Formula; Space group; System; Method; Remark; IP [eV]
tetragonal YbVO₄(100) surface; I4₁/amd, no. 141; 10.5 Å film; SOGGA; 4f levels left out; 7.28